According to DFT-PBE, cubic perovskite cesium lead tribromide (+1.5% biaxial strain in (001), no Poisson relaxation) has an electron effective mass of 0.24 electron masses.

According to DFT-PBEsol, Cd4Mg3ZnTe8 [I-4m2] has an electron effective mass of 0.10 electron masses.

At the GLLB-SC level, alpha-lead(II) fluoride [Pnma] (+3.6% biaxial strain in (001), no Poisson relaxation) (remark: doubtful) shows an electron effective mass of 0.81 electron masses.

At the DFT-PBEsol level, Ag3AsSe3 [R3c] ((0001) biaxial strain, ε = +0.5%) shows an electron effective mass of 0.39 electron masses.

In the lab, SiC (R3m) shows an electron mass of 1 m_e (15R). According to BLYP, 15R-silicon carbide has an electron effective mass of 0.37 electron masses.

According to DFT-PBE, ScTiTaO6 [P4_2nm] (constrained to the AlTiTaO6 lattice) has an electron effective mass of 1.82 electron masses.

According to mBJ, cesium silver indium chloride double perovskite (-1% uniaxial strain parallel to [111]) has an electron effective mass of 0.40 electron masses.

At the DFT-PBE level, a nanosheet of germanium monoselenide (remark: doubtful) shows an electron effective mass of 0.20 electron masses.